DFT results

scission of chemisorbed N(CH3)2 into adsorbed CH3NCH2 and adsorbed H on CsCl-type RuSi(110) with Ru/Si termination by RPBE//rev-vdW-DF2 (remark: not checked against measurements) => ΔE of reaction with adsorbates at infinite separation 0.30 eV
amorphous SiO2 with 4.1 OH/nm², reaction O-H* + Ta(NMe2)5 → O-Ta(NMe2)4* + HNMe2 (Ta(NMe2)5 = pentakis(dimethylamido)tantalum), 1.45 nm² cell by r²SCAN+rVV10 (remark: one patch of a glass that a learned potential made; the slab has a lower form) => d(Ta–O) of the new bond in the product 1.97 Å